Calculated properties

CaZnNiF6 (P42nm)
functional: r2SCAN+U
mean phonon frequency (Ca): 244 cm-1
mean phonon frequency (Zn): 186 cm-1
mean phonon frequency (Ni): 228 cm-1
mean phonon frequency (F): 282 cm-1

Ba4AsPO (#63), electrons in the conduction band
functional: HSE06 + spin-orbit coupling
Seebeck coefficient at 600 K (doping 1e+18 per cm³): -443 μV/K
Seebeck coefficient at 600 K (doping 1e+19 per cm³): -250 μV/K
Seebeck coefficient at 600 K (doping 1e+20 per cm³): -94 μV/K

W2NCl8 (#2)
functional: r2SCAN+U+rVV10
energy above hull: 40 meV/atom
density: 4.12 g/cm³

Sr2ZnMoO6 (I4/m), electrons
functional: HSE06 + spin-orbit coupling
Seebeck coefficient at 600 K (doping 1e+18 per cm³): -756 μV/K
Seebeck coefficient at 600 K (doping 1e+19 per cm³): -558 μV/K
Seebeck coefficient at 600 K (doping 1e+20 per cm³): -361 μV/K
Seebeck coefficient at 600 K (doping 1e+21 per cm³): -178 μV/K

ZrPN3 (#15)
functional: DFT (r2SCAN)
volume: 11.0 Å³ per atom

calcium yttrium bismuth selenide CaYBiSe4 (#10)
functional: r2SCAN+rVV10 and r2SCAN
strongest infrared line: 190 cm-1
strongest infrared line's intensity: 430 km/mol
total infrared intensity: 2326 km/mol
highest polar longitudinal frequency: 245 cm-1

Ag2MgSiS4 (#82), positive charge carriers (holes)
functional: r2SCAN + spin-orbit coupling
Seebeck coefficient at 600 K (doping 1e+18 per cm³): 749 μV/K
Seebeck coefficient at 600 K (doping 1e+19 per cm³): 551 μV/K
Seebeck coefficient at 600 K (doping 1e+20 per cm³): 354 μV/K
Seebeck coefficient at 600 K (doping 1e+21 per cm³): 169 μV/K

thiospinel MnSc2S4, 300 K
functional: DFT (r2SCAN)
frequency below which heat is carried (50%): 49 cm-1
frequency below which heat is carried (90%): 149 cm-1

PdPtF6 (R-3)
functional: r2SCAN and HSE06
strongest infrared line: 552 cm-1
strongest infrared line's intensity: 1050 km/mol
total infrared intensity: 1916 km/mol
highest polar longitudinal frequency: 633 cm-1

arsenopyrite-type RuSbTe (P21/c)
functional: DFT (r2SCAN)
electronic permittivity: 20.1
ionic permittivity: 10.1
refractive index: 4.49
birefringence: 0.220
reflectance below the gap: 0.404
electronic polarisability: 13.8 Å³ per formula unit

Ca2ZnWN4 (Pmn21), holes
functional: HSE06 + spin-orbit coupling
Seebeck coefficient at 300 K (doping 1e+18 per cm³): 739 μV/K
Seebeck coefficient at 300 K (doping 1e+19 per cm³): 541 μV/K
Seebeck coefficient at 300 K (doping 1e+20 per cm³): 346 μV/K
Seebeck coefficient at 300 K (doping 1e+21 per cm³): 169 μV/K

monoclinic gallium(III) sulfide, positive charge carriers (holes)
functional: HSE06 + spin-orbit coupling
Seebeck coefficient at 900 K (doping 1e+18 per cm³): 746 μV/K
Seebeck coefficient at 900 K (doping 1e+19 per cm³): 548 μV/K
Seebeck coefficient at 900 K (doping 1e+20 per cm³): 350 μV/K
Seebeck coefficient at 900 K (doping 1e+21 per cm³): 160 μV/K